First-principles data

c-boron arsenide, N interstitial, net charge +1 e by DFT-PBEsol (remark: from a small supercell, whose images affect the defect strongly; rough, as its distortion may be an artifact of one k-point) => d(N–B) to the closest B atom 1.39 Å, nearest-neighbor N–As distance (2 As atoms) 1.87 Å